Computed values

PtCoSi (F-43m) / SevenNet-0 (machine-learned potential) / G_H: 42.80 GPa / isotropic Young's modulus in the Voigt–Reuss–Hill (VRH) scheme: 120.0 GPa / stiffness matrix element C11: 252.7 GPa / stiffness matrix element C12: 178.3 GPa / stiffness matrix element C44: 47.01 GPa / Poisson's ratio from the Hill-averaged bulk and shear moduli: 0.402